Computed values

r2SCAN+rVV10 predicts that the tin molybdenum sulfide SnMoS4 (Cm) has a lowest Γ-point phonon frequency excluding acoustic modes (imaginary reported as negative) of 57.41 cm-1.
r2SCAN predicts that Be1 Ge1 Sb2 (I-42d) has a lowest Γ-point phonon frequency excluding acoustic modes (imaginary reported as negative) of 72.79 cm-1, an orientation-averaged phonon thermal conductivity at 300 K of 36.85 W m⁻¹ K⁻¹, a 300 K lattice thermal conductivity (LTC) transverse to the c axis of 36.69 W m⁻¹ K⁻¹ and an isotopically pure lattice thermal conductivity κ_pure at 300 K, averaged over x, y and z of 38.94 W m⁻¹ K⁻¹.